compound; space group; method; density of states within about 0.2 eV of the Fermi level [states/eV per atom]; mean Fermi velocity [10⁵ m/s]
hexagonal SrAgAs; P6̄m2, no. 187; TM; 0.190; 3.540